First-principles data

Within HSE, ordered In0.75Al0.25Sb0.5As0.5 [#5] is found to have a theoretical E_gap of 0.76 eV.

ordered In0.4Al0.6P0.2As0.8 [#119] (under 2 GPa pressure) was studied in HSE, where its theoretical E_gap equals 1.91 eV.

Within r²SCAN, LiBF4 [Cmcm] is found to have a theoretical E_gap of 9.76 eV.

CrRu2In [#166] was studied in HSE (remark: not the ground state), where its theoretical E_gap equals 0.00 eV.

IrCu [P4mm] was studied in GGA-PBEsol, where its theoretical E_gap equals 0.00 eV.

Pt3SiGe [Cmcm] was studied in HSE, where its theoretical E_gap equals 0.00 eV.

Within M06-SX, Ga3PSb2 [#119] is found to have a theoretical E_gap of 0.93 eV.

ordered Ge2.5Sn1.5C3 [#8] was studied in HISS, where its theoretical E_gap equals 0.00 eV.